Computed values

Q: What does HSE06 give for hafnium-site nickel (Ni_Hf) in monoclinic hafnium(IV) oxide (space group P21/c, #14) (charge 0, spin 1, about C1 symmetry, nucleus: Hf with 7 O at 2.04 to 2.25 Å, 3.82 Å from the atom with the most spin) (remark: hardly checked against measurements for such a metal; the ground state is unsure; the isotropic part lacks core polarization)?
A: The isotropic ¹⁷⁷Hf hyperfine coupling a is -8.00 MHz and the axial ¹⁷⁷Hf hyperfine coupling b (A∥ = a + 2b) is -0.32 MHz.